Calculated properties

Formula, Space group, System, Method, Remark, Result
the gas-phase reaction Co(MeCp)(chd) → Co(chd) + MeCp, -, "chd: 1,3-cyclohexadiene", CCSD(T)//PBE0-D3(BJ), not checked against measurements; a ground state's spin is unsure; a large T1 diagnostic, bond dissociation enthalpy (BDE) at 298 K 499.4 kJ/mol
vanadium disilicide, P6222, Si-rich by 0.2 at.%, r²SCAN + transition-state theory with r²SCAN vibrations, this method missed its lab check on diffusion in compounds; leaves out a mechanism that could be faster; a lower path may exist, "Arrhenius activation energy of the c-axis mass-transport diffusion coefficient of Si (not the tracer coefficient) at 300 °C 4.02 eV; log₁₀ of the c-axis Si diffusivity for net mass transport (not the tracer diffusivity) in cm²/s at 100 °C -53.6; log₁₀ of the c-axis Si diffusivity for net mass transport (not the tracer diffusivity) in cm²/s at 300 °C -34.6; log₁₀ of the c-axis Si diffusivity for net mass transport (not the tracer diffusivity) in cm²/s at 400 °C -29.4; c-axis diffusion prefactor D_0 for net mass transport of Si (non-tracer) 5 cm²/s; c-axis diffusion activation volume of Si for net transport, not tracer diffusion 1.38 atomic volumes"
polar orthorhombic (Pca21) ZrO2 with Sn on 3.12% of the cation sites, -, "stress-free, one quasi-random Zr31SnO64 cell", r²SCAN+rVV10, not checked against measurements, mean electronic dielectric constant 5.05
O2 on pristine TiN(111) with an outermost Ti layer, -, "coverage 1.08 per nm², reacted: split into 2 × O (on Ti), 1 O-O bond opened", rev-vdW-DF2, -, shortest O(adsorbate)-Ti(surface) bond length 1.95 Å
the gas-phase ligand exchange SiF4 + Al(CH3)3 → SiF3CH3 + Al(CH3)2F, -, -, transition-state theory with Eckart tunneling on CCSD(T)//ωB97X-D3(BJ), not checked against measurements, common logarithm of the high-pressure limiting rate coefficient in cm³ molecule⁻¹ s⁻¹ at 100 °C -20.1; common logarithm of the high-pressure limiting rate coefficient in cm³ molecule⁻¹ s⁻¹ at 200 °C -18.9; common logarithm of the high-pressure limiting rate coefficient in cm³ molecule⁻¹ s⁻¹ at 300 °C -18.0; common logarithm of the high-pressure limiting rate coefficient in cm³ molecule⁻¹ s⁻¹ at 400 °C -17.4
"amorphous mixed oxide of indium, gallium and zinc in the atomic proportions 10:1:1", -, "6 Ga atoms, non-defective cell, melt-quench realization 4", r²SCAN, such values missed their lab check; a learned potential made the glass, mean absolute ⁷¹Ga NQCC (C_Q) over all Ga nuclei 12.7 MHz; mean absolute value of C_Q (eQV_zz/h) for ⁷¹Ga in the 5 GaO4 units 13.0 MHz
the gas-phase ion-pair formation e⁻ + NiH(dmap) → Ni(dmap)⁺ + H⁻ + e⁻, -, dmap: 1-dimethylamino-2-propoxo, ωB97M-V//ωB97X-D3(BJ), not checked against measurements, "E_th (thermochemical, 0 K) 8.49 eV"
α-quartz silica, -, "Ag on the Si site (AgSi), ground-state configuration in each charge state", HSE06, not checked against measurements, relaxation volume in charge state 0 14.3 Å3